DFT results

HfZrO4 (P21), Ti on Hf's site, an ordered alloy | DD-RSH-CAM | distance between Ti and its nearest neighbor O in the +2 charge state 1.84 angstrom | magnitude of the Ti displacement from its lattice site for defect charge +2 0.37 angstrom | distance between Ti and its nearest neighbor O in the 0 charge state 1.83 angstrom | magnitude of the Ti displacement from its lattice site for defect charge 0 0.18 angstrom | distance between Ti and its nearest neighbor O in the -1 charge state 2.01 angstrom | magnitude of the Ti displacement from its lattice site for defect charge -1 0.08 angstrom